Calculated properties

When antiperovskite rubidium auride oxide is calculated with DFT (r2SCAN), the calculated electronic band gap is 0.29 eV.

We ran DFT (PBE) on Y2MgNi2 (space group P4/mbm, #127) and found that its total magnetic moment per atom is 0.00 μB per atom.

We ran DFT (r2SCAN) on NbRhGe (space group F-43m) and found that its cell volume per atom is 17.5 Å^3/atom.

We ran r2SCAN+rVV10 on KNb2Se4 (space group Pmm2) and found that its formation energy from the elements is -1.21 eV/atom.